When the reaction O-H* + Ir(MeCp)(chd) → O-Ir(chd)* + MeCpH (Ir(MeCp)(chd) = (1,3-cyclohexadiene)(methylcyclopentadienyl)iridium) on amorphous SiO2 with 4.1 OH per nm² (1.45 nm² cell, gas at 10 Pa) is calculated with transition-state theory on r2SCAN+rVV10 (remark: not checked against measurements; one patch of a glass that a learned potential made; the slab has a lower form), the Arrhenius activation energy of desorption of the gaseous product (250 °C) is 1.36 eV, the log10 of the prefactor of desorption of the gaseous product in s⁻¹ (250 °C) is 18.8 and the log10 of the rate constant of desorption of the gaseous product in s⁻¹ (250 °C) is 5.7.

When the reaction [C4H9S]* + Y(MeCp)3 → MeCp* + [C4H9S]Y(MeCp)2 (Y(MeCp)3 = tris(methylcyclopentadienyl)yttrium) at a full inhibitor layer of butanethiol (bound by BuSH + OH* → C4H9S* + H2O; 3.3 per nm²) on amorphous HfO₂ with 6.7 OH/nm² (1.19 nm² cell, gas at 10 Pa) is calculated with transition-state theory on r2SCAN+rVV10 (remark: not checked against measurements; in the adsorbed product the ligand only bridges to the surface; one patch of a glass that a learned potential made; with estimated vibrations), the Arrhenius activation energy of desorption of the gaseous product (250 °C) is 1.51 eV, the log10 of the prefactor of desorption of the gaseous product in s⁻¹ (250 °C) is 21.3 and the log10 of the rate constant of desorption of the gaseous product in s⁻¹ (250 °C) is 6.8.